Calculated properties

With DFT-r2SCAN, we obtain for Ag₂CdZn₃Ga₂S₈ (P1, No. 1) (evaluated at temperature T = 300 K) a κL along a in a single 100 nm grain of 1.5 W/(m K), a lattice thermal conductivity along the b axis within a single 100 nm grain of 1.4 W/(m K) and a single-grain lattice thermal conductivity κl (c axis, 100 nm grain) of 1.6 W/(m K).